Calculated properties

We ran HSE06 on CaAgAu3P2 (calcium silver gold phosphide) in Amm2 (remark: doubtful: it includes the strain energy of another functional's geometry) and found that its energy of mixing from CaAg4P2 and CaAu4P2 in the P42/mnm structure is -14.65 meV/atom.